First-principles data

orthorhombic germanium dioxide (Ama2, no. 40), for T = 300 K | DFT-r2SCAN | upper cut-off frequency enclosing 50% of the integrated spectral thermal conductivity κ(ω): 60 1/cm | upper cut-off frequency enclosing 90% of the integrated spectral thermal conductivity κ(ω): 163 1/cm
Cu2PO4 (P-1), at 300 K | DFT-r2SCAN | upper cut-off frequency enclosing 50% of the integrated spectral thermal conductivity κ(ω): 78 1/cm